Calculated properties

[r²SCAN+rVV10] fluorinated In2O3(111) surface of the bixbyite phase at a F coverage of 3.4 nm⁻², ligand transfer F* + Sn(acac)2 → acac* + SnF(acac), which hands acac to a top In atom (originally bonded to 3 O and 3 F), 1.78 nm^2 surface supercell (remark: the product has a lower form): new oxygen–indium bond length in the product = 2.23 Å